{"compound": "monoclinic MgPd2PtN3F3", "space_group": "Pm, No. 6", "method": "DFT-PBE", "remark": "doubtful: the cell and its end members may not have kept one structure", "energy of mixing from MgPt3N3F3 and MgPd3N3F3 in the Pm structure [meV/atom]": -71.05}